DFT results

r2SCAN ΔSCF gives a Zn atom (neighbours O at 1.92, 1.96 and 1.97 Å; H at 1.78 Å; nearest metal Ga at 2.97 Å; 1.78 Å from the defect) at an O vacancy holding one H (charge +1; as H on metal; the missing O was bonded to 2 In and 2 Zn; nearest metals Zn at 2.0 Å, Zn at 2.0 Å, In at 2.1 Å, Zn at 3.2 Å and Ga at 3.3 Å) in a-InGaZnO₄ obtained at a quenching rate of 270 K ps⁻¹ (remark: not checked against measurements; a learned potential made the glass; includes a lasting rearrangement of the glass; without the cell's charged background, about 0.2 eV higher per unit of positive charge) a core-level Zn 2p binding-energy shift (relative to its element's mean in the defect-free film) of -0.08 eV.